First-principles data

| crystal | symmetry | case | functional | calculated band gap [eV] | experiment |
|---|---|---|---|---|---|
| Ti<sub>2</sub>Sn<sub>2</sub>S<sub>7</sub>Se | P3m1, trigonal | on the lattice of Hf2Sn2S7Se | r²SCAN+D3(BJ) | 0.53 | - |
| barium copper selenide (BaCu<sub>4</sub>Se<sub>3</sub>) | Cmcm, orthorhombic | +1.5% biaxial strain in the (100) plane | HSE06 | 0.64 | - |
| titanium vanadium indium germanide (TiV<sub>3</sub>In<sub>2</sub>Ge<sub>2</sub>) | P3m1, trigonal | - | PBEsol | 0.00 | - |
| LaAg5Se4 | C2/m | - | HSE12 | 0.88 | - |
| HgZn<sub>4</sub>S<sub>2</sub>Te<sub>3</sub> | R3m, rhombohedral | -1% biaxial strain in the (0001) plane | BEEF-vdW | 0.00 | - |
| potassium lanthanum hafnium oxide (KLaHf<sub>2</sub>O<sub>6</sub>) | Fm-3m, cubic | - | PBE0@PBE | 5.66 | - |
| tetragonal Mo<sub>2</sub>B | - | -3% biaxial strain in the (100) plane | PBEsol | 0.00 | unstrained Mo2B (I4/mcm): band gap 0 eV (a metal, no gap) |
| ordered MgS₀.₂Se₀.₂Te₀.₆ | R3m | -1.2% uniaxial strain along [1-100] | HSE06 | 2.45 | - |
| calcium palladium oxide (CaPdO<sub>3</sub>) | P6<sub>3</sub>mc, hexagonal | on the lattice of CaNiO3 | GW (G₀W₀@r²SCAN) | 2.91 | - |
| SrSb<sub>4</sub>O<sub>6</sub>Br<sub>2</sub> | I4/mmm, tetragonal | -0.75% biaxial strain in the (001) plane | r²SCAN+D3(BJ) | 0.43 | - |
| K3BiAs6Se12 | P-3 | +2% uniaxial strain along [1-100] | r²SCANh | 2.17 | - |
| Mn-Co-Pb compound MnCo<sub>2</sub>Pb | Fm-3m, cubic | +1.5% uniaxial strain along [001] | PBEsol+SOC | 0.00 | - |